DFT results

Task: estimate the ωB97X-D3(BJ) result for the vapor-phase conversion of WH₃F₃ and BH₃ into WH₄F₂ and BH₂F by exchange of ligands.
Answer: length of the newly formed W–H bond in the first product 1.68 Å, Mayer bond order between the newly bonded W and H atoms in the first product 0.91, Hirshfeld partial charge on the W atom of the first product 0.62 e, B–F internuclear separation for the new bond in the second-listed product 1.32 Å, Mayer bond order of the new B-F bond in the second product 1.21 and q_Hirshfeld(B) in product 2 0.26 e